With hybrid DFT (HSE06), we obtain for trigonal As5 Ga5 In1 N1 (#156) a calculated energy gap of 0.0 eV.
Calculations on trigonal Ge1 Sc4 Te7 (#164) ((0001) biaxial strain, ε = -0.8%) with rev-vdW-DF2 yield a relative change in the (0001) interplanar spacing of 0.522 %.